Within r2SCAN+rVV10, the reaction H(g) + SiH2Cl* → SiH2* + HCl(g) (abstraction by a radical) at a surface Si atom on otherwise H-covered 4H-SiC(0001) (a neighbouring Si bears H, 0.98 nm² cell) is found to have a net Bader charge of the reacting Si atom at the saddle point of 1.80 e, a net Bader charge of the reacting Cl atom at the saddle point of -0.61 e and a net Bader charge of the reacting H atom at the saddle point of 0.08 e.
Within r2SCAN, a Ga atom (bonded to 4 O; to 5 O without the defect; 3.02 Å from the defect) at an O vacancy (charge +2; the missing O was bonded to 1 In and 2 Ga; nearest metals Ga at 1.7 Å, Ga at 2.3 Å, In at 2.5 Å, Ga at 3.0 Å and Ga at 3.2 Å) in amorphous indium gallium oxide with an atomic In:Ga ratio of 1:5 (remark: such values missed their lab check; a learned potential made the glass; the sign means little, as η is near 1) is found to have a quadrupole interaction constant C_Q of the ⁷¹Ga nucleus of 14.3 MHz and an EFG asymmetry parameter η of 1.
Within r2SCAN+rVV10, iPrOH adsorbed on amorphous HfO2 with 6.7 F per nm² (coverage 0.84 per nm², intact) (remark: one small patch, and a learned potential made the glass; the surface is metastable, as it has a lower form; a bond of the surface opens) is found to have a shortest O-Hf bond length between adsorbate and surface of 2.19 angstrom, a min. d(H···F), H-bond with the adsorbed molecule's O-H as the donor of 1.67 angstrom, a largest change in C-O bond length on adsorption of 0.033 angstrom, a largest change in O-H bond length on adsorption of 0.021 angstrom and a largest change in C-H bond length on adsorption of -0.010 angstrom.
Within HSE06+D3(BJ), the S_O substitutional defect near the interface of amorphous HfO$_2$ on 1L MoS$_2$ (3-coordinated site (all Hf) in amorphous HfO$_2$, 5.5 Å away from interface 2) (remark: one site in one model) is found to have a net spin magnetic moment in charge state +3 of 1 μ_B, a nearest-neighbor distance of the S atom, to O, charge state +3 of 1.601 angstrom, an IAO-based partial atomic charge on S at total charge +3 of 0.55 e and a Hirshfeld spin moment of the S atom carrying the most spin, charge state +3 of 0.59 μ_B.
An O atom (bonded to 1 Al at 1.76 Å, 1 Ga at 1.81 Å and 1 Zn at 2.04 Å; 4.7 Å from the defect's centre; 0.1 Å into the amorphous InGaZnO4 from the interface) at an O vacancy (charge 0; 0.2 Å into the amorphous InGaZnO4 from the interface) in a stack of amorphous Al2O3 on amorphous InGaZnO4 was studied in HSE06 ΔSCF (remark: atoms' shifts narrowly missed their lab check; one small model of the interface), where its O 1s chemical shift from the average binding energy in the bulk-like region of the amorphous InGaZnO$_4$ in the absence of the defect equals 0.39 eV.
Within r2SCAN + transition-state theory with a kT/h prefactor, an O vacancy near the o-Hf$_{0.5}$Zr$_{0.5}$O$_2$(100)/a-Al$_2$O$_3$ interface (5.9 Å into the orthorhombic Hf0.5Zr0.5O2 from interface 1, total charge +1, reaction: H in the O vacancy → the vacancy + H on a nearby anion) (remark: one path at one site in one model; not checked against measurements) is found to have a decadic logarithm of the forward rate constant in 1/s, corrected for zero-point energy, at 125 °C of -24.8 and a decadic logarithm of the forward rate constant in 1/s, corrected for zero-point energy, at 400 °C of -9.2.
Mo(PF$_3$)$_3$* dissociation to Mo(PF$_3$)$_2$* + PF$_3$* on β-Mo$_2$N(001) (Mo/N termination) was studied in r2SCAN+rVV10//rev-vdW-DF2 (remark: the same calculation in rev-vdW-DF2 missed its lab check; an earlier saddle may be higher; further bonds break past the saddle), where its activation energy (E$_a$) relative to the adsorbed reactant state equals 0.33 eV.
the reaction cyclo[CCH(O)CH2CH2CCHCH2CH2]* + O* → cyclo[CCCH2CH2CCH(O)CH2CH2]* + OH* on Ir(100) was studied in r2SCAN+rVV10//rev-vdW-DF2 (remark: the same calculation in rev-vdW-DF2 missed its lab check), where its energy barrier measured from the isolated adsorbed reactants equals 1.04 eV.